1. amorphous InGaZnO4 of low density (4.75 g/cm³), Ga atom (bonded to 4 O; 2.39 Å from the defect) at interstitial H (charge -1; as a hydroxyl; nearest metals Ga at 2.4 Å, In at 2.5 Å, In at 2.6 Å, In at 2.8 Å and Ga at 3.0 Å): r2SCAN (remark: not checked against measurements; a learned potential made the glass; it may ionize in a larger cell; metals trap two of the electrons, and in HSE06 such forms are almost never as stable as charge +1; without the cell's charged background, about 0.2 eV higher per unit of positive charge; with the core hole its sign may differ) initial-state Ga 1s binding-energy shift (relative to its element's mean in the defect-free film) 0.17 eV, initial-state Ga 1s binding-energy shift (relative to the same atom without the defect) 0.01 eV